Relaxed structures from a DFT study of B on Si's site at the Si core of the 90° Shockley partial in SiC (F-43m)

They can include metastable forms and reference structures, such as a clean host or a free molecule. Learned potentials proposed many of the starting structures, and made any amorphous part.

The defect in the dipole's cell (BC288Si287, charge -1), relaxed in r2SCAN:
576
Lattice="15.0888 -15.1411 0.0158 16.9147 15.1411 -0.0209 0 0 12.3218" pbc="T T T"
Si 13.837 -9.774 0.008
C 8.443 -7.878 0.015
Si 15.608 -7.251 0.005
C 15.645 -5.362 0.005
C 20.928 -5.384 0.007
Si 22.701 -4.791 0.023
Si 6.602 -4.689 0.009
Si 17.431 -4.733 0.003
C 22.753 -2.903 0.025
C 27.845 -2.918 0.007
C 6.525 -2.8 0.003
C 12.194 -2.815 0.002
C 17.537 -2.845 0.002
Si 2.876 -2.195 0.009
Si 14.025 -2.187 0.004
C 2.617 -0.308 0.03
C 14.289 -0.31 0.005
Si 0.814 0.322 0.003
Si 6.082 0.361 0.021
C 11.069 2.225 0.015
C 16.276 2.211 0
C 27.268 2.159 0.005
Si 18.073 2.841 -0.004
Si 29.045 2.832 -0.007
Si 12.793 2.864 0.007
C 12.859 4.748 0.009
C 18.152 4.733 0.002
C 23.549 4.684 0.028
Si 25.351 5.336 0.004
Si 14.62 5.366 0.005
Si 19.947 5.355 0.005
C 9.342 7.234 -0.001
C 14.633 7.249 0.007
C 19.966 7.253 0.002
Si 11.104 7.845 0.021
Si 16.397 7.884 0
Si 21.755 7.89 0.006
C 11.082 9.711 0.048
C 16.362 9.773 -0.004
C 21.731 9.791 -0.005
Si 12.827 10.352 0.006
Si 18.127 10.409 -0.008
C 18.03 12.298 -0.016
Si 14.471 12.907 -0.018
Si 23.542 2.757 0.065
Si 24.522 -2.326 0.171
B 10.938 0.538 0.186
C 25.055 -0.501 0.606
Si 8.973 0.5 1.061
C 26.59 -0.494 1.316
C 9.409 -2.73 1.437
C 13.053 -12.934 1.546
Si 14.816 -12.293 1.549
C 14.739 -10.404 1.548
C 20.033 -10.369 1.529
Si 16.508 -9.77 1.546
C 11.13 -7.882 1.545
C 16.492 -7.883 1.545
C 21.778 -7.887 1.538
Si 18.263 -7.251 1.544
Si 12.929 -7.245 1.547
C 18.292 -5.369 1.544
C 7.55 -5.294 1.545
C 12.965 -5.345 1.546
Si 20.067 -4.756 1.546
Si 14.77 -4.723 1.546
Si 9.369 -4.648 1.503
C 20.149 -2.871 1.541
C 14.878 -2.833 1.548
Si 16.691 -2.202 1.54
Si 11.332 -2.091 1.503
C 22.17 -0.383 1.49
C 16.931 -0.317 1.527
C 11.699 -0.232 1.497
Si 13.454 0.334 1.54
Si 18.753 0.31 1.499
Si 30.175 0.313 1.51
C 3.264 2.228 1.531
C 13.649 2.222 1.545
C 18.958 2.199 1.529
C 8.472 2.295 1.45
Si 15.416 2.847 1.541
Si 20.791 2.804 1.534
Si 4.991 2.9 1.514
Si 10.221 2.919 1.508
C 15.494 4.736 1.544
C 20.846 4.71 1.543
C 26.244 4.669 1.538
C 10.226 4.782 1.537
Si 6.703 5.394 1.506
Si 11.989 5.372 1.544
Si 17.271 5.366 1.541
C 17.29 7.259 1.541
C 22.667 7.254 1.548
Si 13.746 7.869 1.548
Si 19.07 7.891 1.54
C 13.714 9.748 1.549
C 19.04 9.787 1.535
Si 15.462 10.394 1.536
Si 20.821 10.433 1.534
C 15.37 12.281 1.524
Si 17.11 12.931 1.522
C 16.888 14.822 1.517
Si 11.132 -9.798 1.551
Si 23.549 -7.301 1.551
Si 7.545 -7.225 1.557
C 23.543 -5.45 1.56
Si 25.292 -4.842 1.626
C 3.824 -2.812 1.553
Si 21.923 -2.275 1.554
Si 26.965 -2.33 1.555
Si 5.614 -2.142 1.565
C 5.341 -0.258 1.608
Si 3.489 0.342 1.56
Si 26.269 2.73 1.552
Si 22.653 5.331 1.567
C 11.99 7.24 1.558
C 25.263 -2.997 1.715
C 24.383 2.108 1.656
Si 23.918 0.232 1.869
C 9.11 -0.27 2.859
Si 8.615 -2.086 3.006
C 29.278 -0.335 3.01
Si 21.337 0.267 3.019
Si 27.402 0.266 2.963
Si 7.598 2.927 2.994
C 7.585 4.79 3.037
C 15.717 -12.925 3.087
Si 17.469 -12.287 3.09
C 12.051 -10.419 3.088
C 17.397 -10.402 3.086
Si 13.835 -9.777 3.086
Si 19.154 -9.763 3.079
C 8.442 -7.88 3.095
C 13.823 -7.882 3.085
C 19.133 -7.89 3.082
Si 15.608 -7.252 3.085
Si 20.898 -7.279 3.08
Si 10.237 -7.222 3.082
C 15.645 -5.363 3.084
C 20.904 -5.419 3.086
C 10.257 -5.295 3.067
Si 22.67 -4.85 3.093
Si 12.077 -4.682 3.079
Si 17.43 -4.734 3.083
Si 6.654 -4.63 3.091
C 22.676 -3.022 3.09
C 27.848 -2.904 3.102
C 12.157 -2.78 3.082
C 17.533 -2.847 3.081
C 6.646 -2.667 3.088
Si 2.869 -2.197 3.086
Si 14.015 -2.18 3.086
Si 19.323 -2.224 3.078
C 2.626 -0.306 3.084
C 14.276 -0.302 3.101
C 19.543 -0.336 3.057
Si 0.826 0.324 3.068
Si 16.086 0.324 3.081
Si 10.876 0.352 3.062
C 11.02 2.243 3.068
C 16.283 2.212 3.079
C 21.657 2.156 3.097
C 27.244 2.165 3.064
C 5.831 2.348 3.063
Si 18.081 2.839 3.074
Si 29.034 2.822 3.06
Si 12.789 2.852 3.076
C 12.848 4.736 3.087
C 18.158 4.735 3.079
C 23.546 4.683 3.128
Si 25.352 5.333 3.086
Si 9.349 5.386 3.07
Si 14.617 5.361 3.083
Si 19.954 5.358 3.083
C 9.34 7.245 3.082
C 14.629 7.245 3.086
C 19.976 7.265 3.08
Si 11.108 7.841 3.102
Si 16.395 7.882 3.081
Si 21.771 7.908 3.084
C 11.091 9.697 3.13
C 16.36 9.771 3.077
C 21.762 9.831 3.074
Si 12.826 10.356 3.095
Si 18.124 10.407 3.073
C 18.026 12.296 3.063
Si 14.465 12.917 3.055
Si 6.027 0.497 3.207
Si 23.531 2.759 3.185
Si 24.356 -2.35 3.268
C 23.843 -0.515 3.732
Si 8.125 0.505 4.222
C 22.302 -0.504 4.405
C 26.733 -0.38 4.548
C 8.444 2.316 4.543
C 13.039 -12.936 4.621
Si 14.811 -12.298 4.626
C 14.735 -10.407 4.628
C 20.033 -10.366 4.628
Si 11.15 -9.776 4.628
Si 16.506 -9.773 4.626
C 11.14 -7.868 4.621
C 16.489 -7.886 4.626
C 21.78 -7.886 4.62
Si 18.26 -7.256 4.622
Si 23.55 -7.291 4.638
Si 7.544 -7.227 4.635
Si 12.934 -7.238 4.622
C 18.287 -5.376 4.625
C 23.545 -5.433 4.645
C 7.55 -5.298 4.63
C 12.968 -5.341 4.618
Si 20.061 -4.769 4.624
Si 9.366 -4.654 4.619
Si 14.772 -4.722 4.623
C 20.135 -2.894 4.622
C 3.807 -2.831 4.622
C 14.881 -2.835 4.622
C 9.403 -2.729 4.612
Si 21.905 -2.332 4.612
Si 26.959 -2.273 4.632
Si 16.692 -2.202 4.621
Si 5.579 -2.143 4.623
Si 11.295 -2.14 4.645
C 16.929 -0.317 4.619
Si 3.425 0.335 4.643
Si 13.429 0.341 4.646
Si 18.733 0.314 4.603
Si 30.155 0.31 4.57
C 3.258 2.229 4.619
C 13.637 2.223 4.625
C 18.946 2.205 4.618
Si 15.419 2.845 4.619
Si 20.772 2.819 4.621
Si 26.339 2.809 4.637
Si 4.987 2.905 4.614
Si 10.2 2.896 4.598
C 15.493 4.735 4.623
C 20.839 4.72 4.627
C 26.279 4.714 4.621
C 10.217 4.765 4.612
Si 22.646 5.343 4.649
Si 6.706 5.391 4.589
Si 11.984 5.367 4.628
Si 17.273 5.364 4.62
C 11.988 7.235 4.64
C 17.289 7.256 4.621
C 22.664 7.26 4.629
Si 13.747 7.865 4.628
Si 19.069 7.887 4.62
C 13.716 9.741 4.628
C 19.037 9.781 4.613
Si 15.462 10.396 4.616
Si 20.816 10.424 4.612
C 15.37 12.287 4.602
Si 17.111 12.932 4.601
C 16.89 14.825 4.582
Si 25.301 -4.83 4.684
C 25.278 -2.976 4.74
C 5.167 -0.282 4.676
C 11.576 -0.261 4.689
C 24.557 2.142 4.741
Si 24.987 0.258 4.954
C 7.832 -0.283 5.947
Si 21.508 0.258 6.049
C 10.271 -5.324 6.148
Si 8.323 -2.133 6.087
C 19.628 -0.339 6.104
C 29.361 -0.338 6.126
Si 27.567 0.264 6.081
C 21.688 2.157 6.138
C 5.877 2.255 6.141
Si 7.595 2.927 6.096
C 7.582 4.785 6.126
C 18.031 12.299 6.145
Si 14.471 12.908 6.143
C 15.711 -12.925 6.169
Si 17.463 -12.285 6.17
C 12.054 -10.411 6.17
C 17.397 -10.397 6.167
Si 13.837 -9.772 6.169
Si 19.152 -9.746 6.161
C 8.443 -7.878 6.176
C 13.822 -7.876 6.166
C 19.139 -7.871 6.163
Si 20.91 -7.26 6.161
Si 10.241 -7.233 6.163
Si 15.608 -7.25 6.166
C 15.643 -5.359 6.166
C 20.929 -5.385 6.167
Si 22.701 -4.792 6.185
Si 6.602 -4.691 6.17
Si 12.088 -4.704 6.162
Si 17.43 -4.732 6.164
C 22.753 -2.904 6.186
C 27.845 -2.917 6.168
C 6.525 -2.802 6.163
C 12.191 -2.815 6.162
C 17.535 -2.843 6.163
Si 2.876 -2.194 6.17
Si 14.028 -2.191 6.165
Si 19.333 -2.222 6.154
C 2.617 -0.307 6.19
C 14.287 -0.31 6.168
Si 0.814 0.322 6.163
Si 16.084 0.323 6.155
Si 6.061 0.359 6.17
C 16.276 2.212 6.162
C 27.268 2.159 6.166
C 11.072 2.347 6.159
Si 18.075 2.842 6.157
Si 23.542 2.757 6.226
Si 29.045 2.833 6.154
Si 12.824 2.896 6.165
C 18.153 4.734 6.163
C 23.548 4.684 6.189
C 12.868 4.765 6.169
Si 25.351 5.335 6.165
Si 9.348 5.381 6.15
Si 14.628 5.376 6.165
Si 19.948 5.355 6.166
C 9.341 7.238 6.16
C 14.636 7.255 6.168
C 19.966 7.254 6.163
Si 11.105 7.848 6.182
Si 16.4 7.887 6.161
Si 21.756 7.89 6.167
C 11.082 9.713 6.209
C 16.363 9.775 6.157
C 21.731 9.791 6.156
Si 12.827 10.353 6.167
Si 18.128 10.41 6.153
Si 24.523 -2.326 6.332
Si 10.917 0.502 6.303
C 25.056 -0.501 6.767
Si 8.82 0.5 7.323
C 26.59 -0.494 7.477
C 9.409 -2.731 7.606
C 8.45 2.315 7.623
C 13.054 -12.933 7.706
Si 14.817 -12.293 7.71
C 14.739 -10.403 7.708
C 20.033 -10.369 7.69
Si 11.132 -9.798 7.712
Si 16.509 -9.77 7.707
C 11.13 -7.882 7.706
C 16.492 -7.883 7.705
C 21.778 -7.886 7.699
Si 18.263 -7.252 7.704
Si 23.55 -7.302 7.715
Si 7.545 -7.226 7.719
Si 12.929 -7.244 7.709
C 23.544 -5.451 7.722
C 18.292 -5.369 7.704
C 7.549 -5.295 7.707
C 12.963 -5.342 7.711
Si 20.067 -4.756 7.707
Si 9.368 -4.654 7.667
Si 14.769 -4.722 7.709
C 20.149 -2.871 7.701
C 3.825 -2.812 7.714
C 14.874 -2.831 7.712
Si 21.923 -2.275 7.715
Si 26.965 -2.33 7.716
Si 16.69 -2.202 7.703
Si 5.613 -2.143 7.726
Si 11.337 -2.14 7.695
C 22.17 -0.383 7.65
C 16.927 -0.316 7.692
Si 3.488 0.343 7.722
Si 13.491 0.329 7.73
Si 18.752 0.31 7.662
Si 30.175 0.313 7.672
C 3.263 2.228 7.692
C 13.646 2.221 7.707
C 18.958 2.199 7.691
Si 26.269 2.73 7.713
Si 15.42 2.848 7.706
Si 20.791 2.804 7.695
Si 4.988 2.901 7.675
Si 10.203 2.939 7.695
C 15.495 4.737 7.705
C 20.845 4.709 7.704
C 26.244 4.669 7.699
C 10.221 4.791 7.703
Si 22.653 5.33 7.728
Si 6.702 5.395 7.668
Si 11.989 5.376 7.71
Si 17.272 5.367 7.703
C 11.989 7.241 7.719
C 17.29 7.259 7.702
C 22.667 7.253 7.71
Si 13.747 7.87 7.71
Si 19.07 7.891 7.701
C 13.714 9.749 7.71
C 19.04 9.788 7.696
Si 15.462 10.395 7.698
Si 20.821 10.433 7.695
C 15.371 12.281 7.684
Si 17.11 12.931 7.683
C 16.889 14.823 7.679
Si 25.292 -4.842 7.788
C 5.34 -0.257 7.769
C 11.749 -0.293 7.77
C 24.383 2.108 7.817
C 25.263 -2.997 7.877
Si 23.918 0.231 8.03
C 9.092 -0.28 9.045
Si 27.402 0.265 9.124
C 15.717 -12.925 9.249
C 12.051 -10.419 9.249
C 17.397 -10.402 9.247
Si 13.835 -9.778 9.247
Si 19.154 -9.763 9.241
C 13.823 -7.883 9.246
C 19.133 -7.89 9.243
Si 15.608 -7.253 9.246
Si 20.898 -7.278 9.242
Si 10.237 -7.223 9.244
C 15.645 -5.364 9.246
C 20.904 -5.419 9.246
C 10.256 -5.298 9.231
Si 17.43 -4.734 9.244
C 17.533 -2.847 9.242
Si 2.869 -2.197 9.248
Si 19.322 -2.225 9.239
Si 8.605 -2.101 9.182
C 2.628 -0.306 9.248
C 19.544 -0.336 9.218
C 29.279 -0.335 9.171
Si 0.827 0.324 9.231
Si 21.337 0.267 9.18
C 11.014 2.235 9.228
C 16.281 2.212 9.243
C 27.244 2.165 9.225
C 5.824 2.35 9.227
Si 12.785 2.848 9.247
Si 18.08 2.839 9.237
Si 29.034 2.822 9.221
Si 7.585 2.939 9.176
C 12.846 4.733 9.247
C 18.157 4.734 9.241
C 7.582 4.796 9.203
Si 25.352 5.332 9.247
Si 9.349 5.381 9.246
Si 14.615 5.359 9.246
Si 19.954 5.358 9.244
C 9.341 7.242 9.249
C 14.628 7.243 9.247
C 19.976 7.264 9.241
Si 16.394 7.881 9.243
Si 21.771 7.907 9.245
C 16.359 9.77 9.238
C 21.761 9.829 9.235
Si 18.124 10.407 9.234
C 18.026 12.296 9.224
Si 14.465 12.916 9.217
Si 17.47 -12.287 9.252
C 8.442 -7.881 9.256
Si 22.67 -4.85 9.254
Si 12.077 -4.684 9.254
Si 6.653 -4.633 9.253
C 22.676 -3.022 9.251
C 27.848 -2.904 9.264
C 12.156 -2.785 9.272
C 6.644 -2.67 9.25
Si 14.014 -2.18 9.258
C 14.278 -0.302 9.289
Si 10.864 0.345 9.307
Si 16.086 0.323 9.255
C 21.657 2.156 9.258
Si 23.531 2.758 9.346
C 23.545 4.683 9.289
Si 11.108 7.84 9.266
C 11.091 9.696 9.292
Si 12.826 10.355 9.256
Si 24.356 -2.35 9.429
Si 6.024 0.498 9.375
C 23.843 -0.515 9.893
Si 8.119 0.503 10.407
C 22.303 -0.504 10.566
C 26.733 -0.381 10.709
Si 30.155 0.31 10.731
C 8.438 2.312 10.705
C 16.89 14.825 10.744
C 13.039 -12.937 10.782
Si 14.811 -12.299 10.788
C 14.735 -10.407 10.788
C 20.032 -10.366 10.791
Si 11.15 -9.776 10.789
Si 16.506 -9.773 10.787
C 11.14 -7.87 10.783
C 16.489 -7.887 10.786
C 21.779 -7.884 10.782
Si 18.26 -7.256 10.783
Si 23.549 -7.291 10.801
Si 7.544 -7.227 10.797
Si 12.935 -7.24 10.785
C 18.287 -5.376 10.785
C 23.545 -5.433 10.807
C 7.549 -5.299 10.792
C 12.97 -5.346 10.784
Si 20.06 -4.769 10.784
Si 25.301 -4.831 10.846
Si 9.366 -4.653 10.782
Si 14.773 -4.723 10.786
C 20.135 -2.894 10.783
C 3.807 -2.83 10.783
C 14.883 -2.838 10.787
C 9.399 -2.735 10.779
Si 21.905 -2.331 10.773
Si 26.959 -2.274 10.793
Si 16.693 -2.203 10.784
Si 5.579 -2.142 10.789
Si 11.284 -2.097 10.84
C 5.173 -0.281 10.847
C 16.935 -0.318 10.784
Si 3.429 0.334 10.808
Si 13.377 0.338 10.836
Si 18.735 0.313 10.765
C 3.258 2.228 10.782
C 13.632 2.219 10.788
C 18.947 2.204 10.779
Si 15.41 2.841 10.783
Si 20.772 2.818 10.783
Si 26.339 2.809 10.798
Si 4.987 2.905 10.781
Si 10.21 2.852 10.798
C 10.22 4.74 10.783
C 15.49 4.732 10.784
C 20.838 4.72 10.788
C 26.279 4.713 10.782
Si 22.646 5.342 10.81
Si 6.704 5.393 10.756
Si 11.981 5.356 10.794
Si 17.269 5.362 10.782
C 11.986 7.228 10.802
C 17.288 7.255 10.782
C 22.664 7.26 10.791
Si 13.745 7.861 10.79
Si 19.068 7.886 10.781
C 13.716 9.739 10.789
C 19.036 9.78 10.774
Si 15.461 10.394 10.777
Si 20.815 10.423 10.774
C 15.369 12.286 10.763
Si 17.111 12.932 10.762
C 25.278 -2.977 10.901
C 24.557 2.142 10.902
C 11.513 -0.214 10.965
Si 24.987 0.258 11.115
C 7.856 -0.284 12.108
Si 8.326 -2.13 12.248
Si 21.509 0.258 12.21
Si 27.567 0.264 12.242
C 15.71 -12.926 12.33
Si 17.463 -12.286 12.332
C 12.054 -10.412 12.331
C 17.396 -10.397 12.328
Si 19.151 -9.745 12.323
C 13.823 -7.879 12.328
C 19.138 -7.871 12.324
Si 20.909 -7.259 12.323
Si 10.242 -7.232 12.324
C 10.272 -5.324 12.309
Si 12.088 -4.698 12.323
Si 19.334 -2.222 12.315
C 19.631 -0.339 12.265
C 29.361 -0.339 12.286
Si 16.078 0.322 12.314
C 21.689 2.157 12.299
C 5.882 2.255 12.305
Si 7.604 2.922 12.264
C 7.582 4.783 12.288
Si 9.351 5.373 12.312
